Computed values

Crystal	Symmetry	Method	Remark	Energy of mixing from BaSrTi2O6 and BaCaTi2O6 in the P4/mmm structure [meV/atom]
Ba2SrCaTi4O12	I4/mmm	rigid-ion Morse (force field)	doubtful: the cell and its end members may not have kept one structure	0.844